{"compound": "MnCuCs2I5Cl", "space_group": "Fmm2", "method": "DFT (r2SCAN)", "volume [Å³ per atom]": 38.7}
{"compound": "ZnCuLaMg", "space_group": "F-43m", "system": "Au dopant on a Mg site (Au_Mg), 1/8 substitution", "method": "r2SCAN+SOC", "substitution energy [eV]": -0.19}